[LDA] AlLiSe2 in R-3m, neutral Al vacancy, 28-atom cell: avg. 1NN radial relaxation around the defect (+ outward, − inward) = 0.080 Å, largest atomic shift in the host crystal = 0.081 Å
[SCAN] Cr2Ti5HfN8 in I4/mmm (remark: not the ground state): magnetization M = 0.06 μB per atom